DFT results

one-shot HSE06 on r2SCAN+rVV10 orbitals and geometries predicts that an unsupported 5-cation-layer (111) slab cleaved from ferroelectric o-Hf0.5Zr0.5O2 (Pca21) (P ∥ c, alternating Hf/Zr planes, 3 NH3(ads)/45 Å² on each face) (remark: not checked against measurements; sensitive to the arrangement of H) has a change in ionization potential relative to the bare film (from the bulk VBM, averaged over both surfaces) of -2.71 eV. one-shot HSE06 on r2SCAN+rVV10 orbitals and geometries predicts that a freestanding (112)-oriented tetragonal ZrO2 (P42/nmc) thin film with a thickness of 8 cation layers (indexed with a = 3.6 Å, b = 3.6 Å, c = 5.2 Å, coverage of 4 H2O per 37 Å² on each surface) (remark: not checked against measurements; it may have no barrier to the lower form; sensitive to the arrangement of H; only metastable) has a change in ionization potential relative to the bare film (from the bulk VBM, averaged over both surfaces) of 0.10 eV. one-shot HSE06 on r2SCAN+rVV10 orbitals and geometries predicts that a freestanding HfO2 membrane with (001) faces and 6 cation layers, derived from the centrosymmetric Pbcn polymorph (indexed with a = 4.9 Å, b = 5.7 Å, c = 5.2 Å, coverage of 2 H2O per 28 Å² on each surface) (remark: not checked against measurements; sensitive to the arrangement of H) has a change in ionization potential relative to the bare film (from the bulk VBM, averaged over both surfaces) of -0.57 eV.